Computed values

Within HSE06 ΔSCF on r2SCAN+rVV10 geometries, a C atom (in CH3; bonded to 3 H, and to Al of the surface; one of 2 alike) of reacted InMe3 (split into CH3In (on O) and 2 × CH3 (on Al)) on pristine α-Al2O3(0001) (adsorbed at an areal density of 0.73/nm²) (remark: not checked against measurements; other products may be lower) is found to have a C 1s binding energy shift with respect to C bound to 3 H and one In in gaseous trimethylindium of -1.07 eV.